{"compound": "reaction Ru(C6H6)(chd)* → Ru(cyclo[CCHCHCHCHCH])(chd)* + H* on Ru(0001)", "system": "chd: 1,3-cyclohexadiene", "method": "r²SCAN+rVV10//rev-vdW-DF2", "remark": "this method puts whole depositions too far uphill", "reaction energy at infinite separation of the adsorbed species [eV]": -2.58}